Computed values

[DD-RSH-CAM] β-Si3N4, Al_i (remark: a lower state may be missing; the guest may have taken a host atom's site; this method missed its lab check on levels): emission width at 300 K (hole capture at charge 0) = 0.65 eV
[r²SCAN + Boltzmann transport with a constant relaxation time] tetragonal LuRu2Si2 (I4/mmm, tetragonal), r2SCAN structure (remark: this method missed its lab check on Hall coefficients for a constant mean free path): ordinary weak-field Hall coefficient at 295 K (negative if electron-like) (field along a) = 2.11 ×10⁻¹⁰ m³/C, ordinary weak-field Hall coefficient at 295 K (negative if electron-like) (field along c) = 1.07 ×10⁻¹⁰ m³/C, ordinary weak-field Hall coefficient at 295 K (negative if electron-like) (averaged over directions) = 1.76 ×10⁻¹⁰ m³/C
[r²SCAN + defect scattering theory] tetragonal Al3Nb (I4/mmm, tetragonal), Co_Al, the 2b Al site, D022 structure (remark: not checked against measurements; only the initial slope, as a whole at.% may add far less; the functionals differ widely): residual resistivity in the dilute limit (averaged over directions) = 317 μΩ cm per at.%, residual resistivity in the dilute limit (along a) = 372 μΩ cm per at.%, residual resistivity in the dilute limit (along c) = 208 μΩ cm per at.%
[r²SCAN+rVV10 + transition-state theory with a kT/h prefactor] an O vacancy near the interface of HfO2/SiO2 on Si(001), 0.3 Å into the Si from interface 1, the upper (001) face of Si against SiO2, total charge 0, reaction: Si-Si + HF → Si-F + H-Si (remark: one path at one site in one model; not checked against measurements): log10 of the zero-point-corrected forward rate per second (at 125 °C) = -0.1, log10 of the zero-point-corrected forward rate per second (at 400 °C) = 5.5, log10 of the zero-point-corrected reverse rate per second (at 125 °C) = -7.1, log10 of the zero-point-corrected reverse rate per second (at 400 °C) = 1.3